Computed values

GGA-PBE run on Pt₃PdGeSi₃ in Pm finished: formation energy = -0.59 eV/atom